compound  symmetry  system  theory  remark  result  lab value
SrCa5Se6  C2/m, No. 12  As-for-Se substitution (site 1 of 2), 1 in 18  DD-r2SCANH  -  calculated widest gap near the Fermi level 1.547 eV; calculated gap between filled and empty levels 1.454 eV; net spin moment of the cell 1 μB  -
strontium stannate  Imma, No. 74  -  TASK  -  calculated widest gap near the Fermi level 3.365 eV; calculated gap between filled and empty levels 3.365 eV  SrSnO3 (perovskite, Pnma): optical gap = 4.06 eV
CuI2O6  P21  -  DFT-HSE06  doubtful  calculated widest gap near the Fermi level 3.485 eV  -
YSc5InN7  Cm, No. 8  -  DFT-HSE06  -  calculated widest gap near the Fermi level 1.586 eV; calculated gap between filled and empty levels 1.586 eV  -
Sr3Ga3N5  P-1, No. 2  -  DFT-HSE06  -  calculated widest gap near the Fermi level 2.587 eV; calculated gap between filled and empty levels 2.587 eV  -
In5GaSb6  Cm  -  revPBE0  -  calculated widest gap near the Fermi level 0.527 eV; calculated gap between filled and empty levels 0.527 eV  -
Li3ScB2O6  P2_1/c, No. 14  Al-for-B substitution, 1 in 8  DFT-HSE06  -  calculated widest gap near the Fermi level 6.748 eV; calculated gap between filled and empty levels 6.748 eV  -
Sr3BeN2O  P4/mmm  Mg substituting for Be, 1 in 4  r2SCAN+rVV10  -  calculated widest gap near the Fermi level 0.941 eV; calculated gap between filled and empty levels 0.941 eV  -